DFT results

monoclinic HfO2 (P21/c), Al–Al complex (Al_Hf–Al_Hf), charge state -2 by r2SCAN → net Bader charge of one oxygen atom located 4.4 Å from the centre of the defect -1.31 e
CNH adsorbed on the (010) surface of NiSi with mixed Ni/Si termination (lattice parameters b < a < c) by rev-vdW-DF2 (remark: this method missed its lab check) → E_f [CH4(g)/NH3(g)/H2(g) reference] 1.75 eV
W_4 cluster supported on a WS2 monolayer, unreacted with the surface by rev-vdW-DF2 (remark: the same calculation in r2SCAN+rVV10 missed its lab check; rests on an intact structure that is metastable against reacting with the surface) → energy of the heaped or upright form less the flat-lying form -1.17 eV
hcp Ru(11-20) roughened by a compact island of about half a monolayer of its own atoms, surface area per cell: 80 Å² by LAK + Boltzmann transport (remark: the same calculation in r2SCAN missed its lab check) → diffuse scattering fraction 1 - p (0 for specular scattering) 0.773, surface-scattering contribution to the resistivity–thickness product per surface, thick-film limit, averaged over current directions 5.93 μΩ cm nm, one surface's contribution to (ρ − ρ_0)d in a thick film with current along [0001] 3.42 μΩ cm nm, one surface's contribution to (ρ − ρ_0)d in a thick film with current along [1-100] 8.44 μΩ cm nm